Calculated properties

| Formula | System | Theory | Remark | Induced OOP polarization at 1 MV/cm (dielectrically softer sense) [μC/cm2] | Energy density ∫E dP on charging to 1 MV/cm in the softer of the two out-of-plane directions [J/cm³] |
|---|---|---|---|---|---|
| BaTiO$_3$ (perovskite) | (111) film at +2% biaxial strain, space group Cm, pseudocubic axes a ≤ b ≤ c, single domain at 0 K and fixed strain | r2SCAN+rVV10 with PBEsol's Born charges and ε∞ | this method missed its lab check; the cell is polar, so this may be a frozen ferroelectric's response; r2SCAN+rVV10 missed a lab check of how strain shifts anatase's soft mode | 2.99 | 1.49 |
| Al-substituted rutile TiO$_2$ (8-f.u. supercell, 2 Al_Ti, 1 oxygen vacancy) | film orientation: (101), biaxial strain: -1%, configuration: lowest-energy found, space group: P1, axes: ideal rutile, single domain, T: 0 K, strain fixed | PBEsol | the same calculation in r2SCAN+rVV10 missed its lab check; r2SCAN+rVV10 missed a lab check of how strain shifts anatase's soft mode; undoped rutile TiO2 comes out much too soft | 5.83 | 2.91 |
| perovskite-type SrTiO$_3$ in which calcium replaces 4 of the strontium atoms in 8 formula units | one quasi-random cell, (001) film at -1% biaxial strain, space group Pm, pseudocubic axes a ≤ b, single domain at 0 K and fixed strain | LDA | the same calculation in r2SCAN+rVV10 missed its lab check; the perovskite cell's tilts and polarity may come from its cation order; for one orientation of the dopants; seems to include a switch that may be irreversible; the cell is polar, so this may be a frozen ferroelectric's response; r2SCAN+rVV10 missed a lab check of how strain shifts anatase's soft mode; omits the quantum motion that keeps real SrTiO3 non-polar | 49.25 | 2.51 |
| rutile TiO$_2$ codoped with 1 Al_Ti and 1 F_O per 8 f.u. | most stable of the configurations considered, (110) layer coherent with RuO$_2$, sp. gr. Cm, a ≤ b (ideal rutile axes), single domain at 0 K, cell shape and volume fixed | PBEsol | the same calculation in r2SCAN+rVV10 missed its lab check; seems to include a switch that may be irreversible; the cell is polar, so this may be a frozen ferroelectric's response; r2SCAN+rVV10 missed a lab check of how strain shifts anatase's soft mode; undoped rutile TiO2 comes out much too soft | 18.38 | 7.65 |
| SrTiO$_3$ (perovskite) | (111) film at +1% biaxial strain, space group Cc, pseudocubic axes a ≤ b ≤ c, single domain at 0 K and fixed strain | LDA | the same calculation in r2SCAN+rVV10 missed its lab check; functionals disagree on how polar it is; seems to include a switch that may be irreversible; the cell is polar, so this may be a frozen ferroelectric's response; r2SCAN+rVV10 missed a lab check of how strain shifts anatase's soft mode; omits the quantum motion that keeps real SrTiO3 non-polar | 30.54 | 5.29 |
| (La, Al) co-substituted perovskite SrTiO$_3$ (1 La on Sr sites and 1 Al on Ti sites per 4 formula units) | lowest arrangement found, (110) film at -2% biaxial strain, space group Pm, pseudocubic axes a ≤ b, single domain at 0 K and fixed strain | r2SCAN+rVV10 with PBEsol's Born charges and ε∞ | this method missed its lab check; for one orientation of the dopants; the cell is polar, so this may be a frozen ferroelectric's response; its symmetry isn't settled; r2SCAN+rVV10 missed a lab check of how strain shifts anatase's soft mode; omits the quantum motion that keeps real SrTiO3 non-polar | 5.94 | 2.89 |
| perovskite-type SrTiO$_3$ in which barium replaces 4 of the strontium atoms in 8 formula units | one quasi-random cell, (001) film at -3% biaxial strain, space group P42mc, pseudocubic axes a ≤ b, single domain at 0 K and fixed strain | LDA | the same calculation in r2SCAN+rVV10 missed its lab check; for one orientation of the dopants; the cell is polar, so this may be a frozen ferroelectric's response; r2SCAN+rVV10 missed a lab check of how strain shifts anatase's soft mode; omits the quantum motion that keeps real SrTiO3 non-polar | 2.37 | 1.21 |
| (La, Al) co-substituted perovskite SrTiO$_3$ (1 La on Sr sites and 1 Al on Ti sites per 4 formula units) | lowest arrangement found, (001) film clamped to the lattice of SrVO3, space group P2, pseudocubic axes a ≤ b, single domain at 0 K and fixed strain | PBEsol | the same calculation in r2SCAN+rVV10 missed its lab check; for one orientation of the dopants; r2SCAN+rVV10 missed a lab check of how strain shifts anatase's soft mode; omits the quantum motion that keeps real SrTiO3 non-polar | 6.61 | 3.22 |
| perovskite-type SrTiO$_3$ in which zirconium replaces 1 of the titanium atoms in 4 formula units | (111) film at 0% biaxial strain, space group P1, pseudocubic axes a ≤ b ≤ c, single domain at 0 K and fixed strain | r2SCAN+rVV10 with PBEsol's Born charges and ε∞ | this method missed its lab check; for one orientation of the dopants; seems to include a switch that may be irreversible; the cell is polar, so this may be a frozen ferroelectric's response; r2SCAN+rVV10 missed a lab check of how strain shifts anatase's soft mode; omits the quantum motion that keeps real SrTiO3 non-polar | 22.59 | 5.03 |
| perovskite-type SrTiO$_3$ in which hafnium replaces 1 of the titanium atoms in 4 formula units | epitaxial (110) film, +2% misfit strain, single-domain P1 phase, pseudocubic frame with a ≤ b, at 0 K and constant strain | PBEsol | the same calculation in r2SCAN+rVV10 missed its lab check; for one orientation of the dopants; seems to include a switch that may be irreversible; the cell is polar, so this may be a frozen ferroelectric's response; r2SCAN+rVV10 missed a lab check of how strain shifts anatase's soft mode; omits the quantum motion that keeps real SrTiO3 non-polar | 19.14 | 7.69 |
| TiO$_2$ in the rutile structure with Al on 1 of the Ti sites and H on 1 of the interstitial sites in 8 formula units | lowest-energy ordering identified, epitaxial (001) film strained biaxially by +2%, P1, parent rutile axes with a ≤ b, single-domain state at T = 0 K, strain held fixed | PBEsol | the same calculation in r2SCAN+rVV10 missed its lab check; the cell is polar, so this may be a frozen ferroelectric's response; r2SCAN+rVV10 missed a lab check of how strain shifts anatase's soft mode; undoped rutile TiO2 comes out much too soft | 15.15 | 7.18 |
| rutile TiO2 with 2 Al for Ti and 1 O vacancy in 16 formula units | lowest arrangement found, (110) film at 0% biaxial strain, space group Cm, the ideal rutile cell's axes a ≤ b, single domain at 0 K and fixed strain | PBEsol | the same calculation in r2SCAN+rVV10 missed its lab check; functionals disagree on whether it's polar; for one orientation of the dopants; the cell is polar, so this may be a frozen ferroelectric's response; r2SCAN+rVV10 missed a lab check of how strain shifts anatase's soft mode; undoped rutile TiO2 comes out much too soft | 11.67 | 5.14 |